formula  system  method  remark  Zn 2p binding energy minus that of zinc substituting for tin in charge state -2 [eV]  initial-state contribution to the Zn 2p core-level shift relative to substitutional Zn on the Sn site in charge state -2 [eV]  core-hole screening contribution to the Zn 2p binding-energy shift with respect to substitutional Zn_Sn with charge -2 [eV]
rutile stannic oxide  Sb_{Sn}-Zn_{Sn} associate, charge -1, atom: Zn with 6 O at 2.07 to 2.18 Å, part of the defect  r2SCAN ΔSCF  such values missed their lab check, which had only other elements  0.56  0.55  0.01